Calculations on SnPb2TeO4Br2 (Amm2) with MS0 (remark: doubtful: it includes the strain energy of another functional's geometry) yield an E_form of -1.2 eV per atom. With r2SCAN+D3(BJ), we obtain for ZrWMoS6 (Cm) an E_form of -1.2 eV per atom. With r2SCAN+rVV10, we obtain for CrMoPt6 (P-6m2) an E_form of -0.3 eV per atom. With HSE, we obtain for Pt5PdGe2Si (Amm2) (remark: doubtful: it includes the strain energy of another functional's geometry) an E_form of -0.7 eV per atom. Calculations on CuNb2Se6 (C2/m) with SCAN+rVV10 (remark: doubtful: it includes the strain energy of another functional's geometry) yield an E_form of -0.7 eV per atom. With SevenNet-l3i5 (machine-learned potential), we obtain for HfTiZr2Co2Si4 (C222) an E_form of -0.7 eV per atom. With r²SCAN, we obtain for ZrCoBC (P4/nmm) an E_form of -0.7 eV per atom. With DFT-LDA, we obtain for Mo4GaGeC2 (P-6m2) (remark: doubtful: it includes the strain energy of another functional's geometry) an E_form of -0.1 eV per atom. With r2SCAN+rVV10, we obtain for TiNbMnRu (P4mm) an E_form of -0.4 eV per atom. Calculations on TaIrCuNi3 (R3m) with DFT-LDA (remark: doubtful: it includes the strain energy of another functional's geometry) yield an E_form of -0.3 eV per atom. Calculations on Nb3Si2 (P4/mbm) with DFT-LDA (remark: doubtful: it includes the strain energy of another functional's geometry) yield an E_form of -0.7 eV per atom. Calculations on MgSc2Pd4Sn (R-3m) with WC (remark: doubtful: it includes the strain energy of another functional's geometry) yield an E_form of -0.9 eV per atom. With GGA-PBEsol, we obtain for ScCo4Sb2 (P42/mnm) an E_form of -0.2 eV per atom. Calculations on a 2D sheet of InSb2Te4 (R-3m) (1 ML) with r2SCAN+D3(BJ) yield an E_form of -0.1 eV per atom. Calculations on a 2D sheet of LaTe2S (Cmcm) (1 ML) with r2SCAN+D3(BJ) yield an E_form of -1.5 eV per atom. Calculations on Ba3Pd2Zn4 (C2/m) with GGA-PBEsol yield an E_form of -0.4 eV per atom. Calculations on SrAg4 (I4/mmm) with r2SCAN+SOC yield an E_form of -0.1 eV per atom. With SCAN+rVV10, we obtain for Sn2HgBi2 (P-1) (remark: doubtful: it includes the strain energy of another functional's geometry) an E_form of 0.1 eV per atom. Calculations on a 2D sheet of Hf2SSe3 (P2/m) (1 ML) with DFT-LDA (remark: doubtful: it includes the strain energy of another functional's geometry) yield an E_form of -1.4 eV per atom. With rev-vdW-DF2, we obtain for NbSn2Te4Se2 (C2/m) (remark: doubtful: it includes the strain energy of another functional's geometry) an E_form of -0.2 eV per atom. Calculations on Cu3BiS4 (Pmn21) with PET-OMAD-S (machine-learned potential) yield an E_form of -0.3 eV per atom. Calculations on WNi2Pt4Cu5 (Cm) with GGA-PBEsol yield an E_form of -0.1 eV per atom. Calculations on InTaO3 (C2/m) with MS1 (remark: doubtful: it includes the strain energy of another functional's geometry) yield an E_form of -2.2 eV per atom. With MACE-MPA-0 (machine-learned potential), we obtain for Ni2GaSi (P4/mmm) an E_form of -0.4 eV per atom. Calculations on AuInSn2 (R3m) with GGA-PBEsol yield an E_form of -0.1 eV per atom. Calculations on ZnInAsSe (R3m) with rVV10 (remark: doubtful: it includes the strain energy of another functional's geometry) yield an E_form of -0.4 eV per atom. Calculations on Cs2SnZn2Te4 (C2/m) with PET-MAD-S 1.6 (machine-learned potential) yield an E_form of -0.8 eV per atom. With MS1, we obtain for RuCo2Cu (R3m) (remark: doubtful: it includes the strain energy of another functional's geometry) an E_form of 0.1 eV per atom. With r²SCAN, we obtain for Zn3CdSSe2Te (Ima2) an E_form of -0.7 eV per atom. Calculations on Pb5S2SeTe2 (C2/m) with HSE yield an E_form of -0.5 eV per atom. Calculations on MgZn2Se2Te (Imm2) with DFT-LDA (remark: doubtful: it includes the strain energy of another functional's geometry) yield an E_form of -0.6 eV per atom. With r2SCAN+rVV10, we obtain for Fe2PtNi5 (R3m) (remark: doubtful: it includes the strain energy of another functional's geometry) an E_form of 0.0 eV per atom.